Calculated properties

Compound & Symmetry & Case & Functional & Remark & Result \\
\hline
TiTa2W8 & C2/m & - & DFT-PBEsol & - & lowest zone-centre optic mode frequency (negative when imaginary) 106.5 cm-1 \\
rhombohedral Ag$_{5}$Cu$_{2}$ & #166 & - & DFT-PBEsol & - & density of states within about 0.4 eV of the Fermi energy 0.271 states/eV per atom \\
half-Heusler NbCoGe & - & - & DFT-r2SCAN & - & atomic volume 15.2 A^3/atom \\
orthorhombic LaAl$_{4}$ & #71 & lanthanum-site hafnium, 1 in every 5 substituted & DFT-HSE06 & - & substitutional energy 2.83 eV \\
tetragonal LaNi$_{4}$Si$_{2}$ & #140 & - & DFT-PBEsol & - & atomic volume 13.7 A^3/atom \\
K3BAs2 & C2/c & (110) surface, 6.3 Å film & DFT-PBEsol & - & calculated minimum direct energy gap 1.447 eV \\
SrHfIr₂Al & I-4m2 & - & DFT-HSE06 & - & calculated electronic band gap 0.00 eV \\
hexagonal LaRuIn & #189 & (10$\bar{1}$0) slab, 19.3 Å slab & DFT-r2SCAN & - & E$_{surf}$ 0.96 J m⁻² \\
tetragonal RuPtNiAl$_{3}$ & #99 & (110) slab, 4.3 Å slab & DFT-r2SCAN & - & electron work function 4.88 eV \\
hexagonal AgIn$_{3}$ & #187 & (11$\bar{2}$0) slab, 6.5 Å slab & DFT-HSE06 & doubtful: it includes the strain energy of another functional's geometry & E$_{surf}$ 0.39 J m⁻² \\
Ge2OF4 & Cc & - & DD-r2SCANH & - & calculated maximum bandgap in the neighbourhood of the Fermi energy 7.491 eV; calculated energy gap between occupied and unoccupied states 7.491 eV \\
rhombohedral InCrO$_{3}$ & #148 & (0001) slab, 9.4 Å slab & DFT-PBEsol & - & electron affinity χ 3.74 eV \\
tetragonal MgMo$_{2}$Si$_{2}$ & #127 & neutral antisite magnesium on the molybdenum sublattice, 30-atom simulation cell & DFT-r2SCAN & - & mean outward relaxation of the nearest neighbours around the defect 0.040 angstrom; maximum host-atom displacement 0.045 angstrom \\
tetragonal Ti$_{3}$Zn$_{2}$Ga & #123 & (110) slab, 7.9 Å slab & DFT (LDA) & doubtful: it includes the strain energy of another functional's geometry & E$_{surf}$ 2.17 J m⁻² \\
orthorhombic CuBSSe & #24 & sulfur-site arsenic, 1 in every 8 substituted & HISS & - & calculated maximum bandgap in the neighbourhood of the Fermi energy 1.517 eV; calculated energy gap between occupied and unoccupied states 1.181 eV; net magnetic moment of the simulation cell (spin only) 1 Bohr magnetons; highest spin moment of any atom 0.212 Bohr magnetons \\
monoclinic Ba$_{4}$SbI$_{5}$ & #12 & (010) slab, 10.1 Å slab & DFT-PBEsol & - & E$_{surf}$ 0.33 J m⁻² \\
trigonal Zn$_{6}$S$_{5}$Se & #157 & (10$\bar{1}$0) slab, 17.2 Å slab & DFT-r2SCAN & - & IP 6.23 eV \\
orthorhombic BaCu$_{3}$O$_{4}$ & #65 & copper-site manganese (site 2 of 2), 1 in every 12 substituted & DFT-PBEsol & doubtful: the moment doesn't fit the electron count, so bands are partly filled on this k-mesh & density of states within about 0.4 eV of the Fermi energy 0.311 states/eV per atom; spin polarisation in the vicinity of the Fermi level -2.88 %; net magnetic moment of the simulation cell (spin only) 5.615 Bohr magnetons; highest spin moment of any atom 3.122 Bohr magnetons \\
tetragonal IrNi$_{3}$CuAl$_{5}$ & #99 & (110) slab, 8.2 Å slab & DFT-r2SCAN & - & calculated electronic band gap 0.00 eV \\
tetragonal MnCo$_{4}$Ge$_{6}$ & #121 & - & PBEsol+SOC & - & net magnetic moment μ 0.41 μB/atom \\
Ag2GeS2Te & Imm2 & (010) surface, 11.9 Å film & DFT-r2SCAN & - & electron affinity χ 4.62 eV \\
orthorhombic La$_{2}$OSe$_{2}$ & #36 & (100) slab, 8.3 Å slab & vdW-DF3-opt2 & - & IP 4.76 eV \\
monoclinic Cs$_{2}$HOCl & #11 & (010) slab, 9.3 Å slab & DFT-PBEsol & - & IP 4.66 eV \\
orthorhombic Y$_{2}$Cr$_{3}$FeCo$_{2}$C$_{2}$ & #69 & - & PET-OMat-S (machine-learned potential) & not the ground state & atomic volume 12.8 A^3/atom \\
triclinic Cs$_{2}$CdGeSO$_{3}$ & #1 & - & DFT-r2SCAN & - & formation energy -1.56 eV atom⁻¹ \\
orthorhombic ZnGePAs & #24 & germanium-site tin, 1 in every 8 substituted & DFT-r2SCAN & - & a-axis length 5.565 angstrom; b lattice parameter 5.603 angstrom; c 11.04 angstrom; mean distance between the dopant and its 4 nearest neighbours 2.538 angstrom; ΔV$_{atom}$/V$_{atom}$ 1.595 % \\
tetragonal MgLa$_{5}$Sc$_{2}$ & #107 & neutral antisite scandium on the magnesium sublattice, 32-atom supercell, referenced to the pure elements & DFT-HSE06 & doubtful: it includes the strain energy of another functional's geometry & formation energy E$_{f}$ 0.15 eV \\
cubic TiTa$_{6}$W & #200 & tungsten-site molybdenum, 1 in every 4 substituted & DFT-PBEsol & - & density of states within about 0.4 eV of the Fermi energy 1.038 states/eV per atom \\
monoclinic Sr$_{6}$Te$_{3}$S$_{2}$Se & #5 & - & DFT-HSE06 & - & atomic volume 33.0 A^3/atom \\
rhombohedral La$_{2}$Ir$_{3}$Hg & #166 & - & HSE12s & - & density of states within about 0.4 eV of the Fermi energy 0.554 states/eV per atom \\
monoclinic Sn$_{2}$TiS$_{4}$Te$_{2}$ & #12 & - & r2SCAN+D3(BJ) & - & ρ 4.762 g/cm^3; mean NN distance 2.579 angstrom; a-axis length 14.82 angstrom; b lattice parameter 3.646 angstrom; c 9.081 angstrom; β (conventional cell) 108.1 degrees \\
triclinic MoWOsTe$_{4}$ & #2 & - & DFT-HSE06 & - & hole effective mass (harmonic mean over directions) 0.462 m_0; energy of mixing ΔE$_{mix}$ (reference states: Mo$_{2}$OsTe$_{4}$ and W$_{2}$OsTe$_{4}$, both in space group P$\bar{1}$) -3.717 meV atom⁻¹ \\